First-principles data

HSE gives rhombohedral CsLaSTe (11-20) in R3m (6.7 Å film) an E_vac − E_CBM of 2.05 eV.

r²SCAN predicts that the neutral point defect Rh_Ge (site 3 of 3) in tetragonal Sr2Rh3PdGe4 in P-4m2 (30-atom cell) has a DOS near EF (about ±0.4 eV) of 0.571 states/eV per atom.

DFT-LDA gives orthorhombic RbUAuTe3 (110) in Cmcm (12.5 Å film) a theoretical band gap Eg of 0.00 eV.

PET-OMAD-S (machine-learned potential) predicts that tetragonal ScPt2Zn in P4/mmm (remark: without LO-TO splitting) has an ω_max(Γ) of 290 cm⁻¹.

r²SCAN+SOC predicts that the point defect Si_Sb (next to 2 Sb and 4 Sn) in orthorhombic SnSb3 in Pmm2 (1 in 24) (remark: doubtful: it includes the strain energy of another functional's geometry) has a ΔE_sub of 0.92 eV.

DFT-LDA gives the point defect Ga_Cr in A15 Cr3Ge (1 in 24) a DOS near EF (about ±0.4 eV) of 0.806 states/eV per atom.

MS-B86bl gives trigonal Y2ZrRh3 in P-3m1 a DOS near EF (about ±0.2 eV) of 0.633 states/eV per atom.

DFT-LDA predicts that TaRh in P4/mmm has a DOS near EF (about ±0.2 eV) of 0.752 states/eV per atom and a mean carrier speed at the Fermi energy of 6.211 10⁵ m/s.

PET-OMat-S (machine-learned potential) gives the (10-10) surface of HfTiGe in P-62m (6.1 Å film) a γ_surf of 2.02 J m-2.

r²SCAN predicts that the (110) surface of Mg2ScZn in P4mm (8.9 Å film) (remark: doubtful) has a DOS near EF (about ±0.2 eV) of 0.706 states/eV per atom.

TPSS gives Al substituting for Pd (11-fold site) in Pd2Si in P-62m (8.33% Al) a DOS near EF (about ±0.4 eV) of 0.221 states/eV per atom.

HSE gives Na3GaI4 in I4/mmm a theoretical maximum bandgap in the neighbourhood of the Fermi energy of 2.707 eV and a theoretical highest occupied to lowest unoccupied eigenvalue gap of 2.707 eV.

r²SCAN predicts that rhombohedral BaCa2Zn2Ga2 (11-20) in R-3m (9.1 Å film) has a DOS near EF (about ±0.2 eV) of 0.423 states/eV per atom.

GGA-PBEsol predicts that a neutral Sb-on-In antisite (site 1 of 3) in In3AlSb4 in P3m1 (32-atom cell, from the pure elements) (remark: doubtful) has an energy of formation of 1.20 eV.

r²SCAN+D3(BJ)-ATM predicts that the point defect N_O (3-fold site) in trigonal CaH12O6Cl2 in P321 (1 in 12) has a theoretical maximum bandgap in the neighbourhood of the Fermi energy of 2.737 eV and a theoretical highest occupied to lowest unoccupied eigenvalue gap of 2.737 eV.

GGA-PBEsol gives the neutral point defect Ga_Zr (9-fold site) in monoclinic Zr2Cu2Ga3 in P21/m (28-atom cell, from the pure elements) an energy of formation of 2.84 eV.